First-principles data

We ran HSE06 at r²SCAN's lattice on a F_{i}-H_{i} pair in monoclinic HfO2 (charge +1, C1 symmetry, local vibrational mode: the highest of 3, mainly a stretch of O-H) and found that its harmonic wavenumber is 3623 cm^-1. We ran DFT (r2SCAN) on a Sn_{Ga}-H_{i} pair in β-Ga2O3 (C2/m) (charge 0, at a 6-fold site of Ga, Cs symmetry, local vibrational mode: the 3rd highest of 3, a bend or wag of H across its bonds to Ga and Ga) and found that its harmonic wavenumber is 1062 cm^-1. We ran rev-vdW-DF2 on the band of the symmetric N-C stretch of CH3 bonded to N (mixed with the rock of CH3 bonded to N; one mode per cell) at the reacting site after the step SiMe3(NMe2) → SiMe3* + NMe2* on bare AlN(10-10) (0.9 nm² surface cell) (remark: the product may have lower forms) and found that its harmonic wavenumber is 956 cm^-1. When a loss peak (mostly the Si-O stretch of O bonded to two Si) in the infrared difference spectrum (after less before, reacting groups only, field normal to the surface, 20 cm-1 line width) of the step O-SiH3* + H2O → O-SiH2(OH)* + H2 (earlier: SiH3(NiPr2) binds at O-H and loses NiPr2 as HNiPr2) on SiO2(101) (α-cristobalite, 4.9 single silanols/nm²) (1.6 nm² surface cell) is calculated with r²SCAN+rVV10 (remark: such values missed their lab check in r2SCAN+rVV10; the product may have lower forms), the harmonic wavenumber is 1158 cm^-1.